DFT results

Within RPBE, osbornite (titanium nitride) (remark: doubtful: it includes the strain energy of another functional's geometry) is found to have an energy of formation of -1.50 eV per atom. Experimentally, it has a formation enthalpy of -336.6 kJ/mol, or -1.744 eV/atom (face-centred cubic, 298 K).
YCuAs2 (P4/nmm) was studied in PBE (remark: doubtful: it includes the strain energy of another functional's geometry), where its energy of formation equals -0.80 eV per atom.